DFT results

Task: estimate the r²SCAN result for GaN:Zn,Ta (16.7 and 8.33 cat%, respectively), layered hexagonal structure with the layers fixed flat (zero stress, one Ga36Zn8Ta4N48 special quasirandom structure (SQS)) (remark: the same calculation in HSE06 missed its lab check).
Answer: calculated band gap (counting any defect levels) 1.66 eV

Q: What does HSE06 on r2SCAN+rVV10 geometries give for wurtzite Al0.67Sc0.33N with Be on 18.8% of the cation sites and compensating vacancies on 6.25% of the N sites (stress-free, one quasi-random Al23Sc16Be9N45 cell) (remark: this method missed its lab check)?
A: The calculated band gap (counting any defect levels) is 3.02 eV.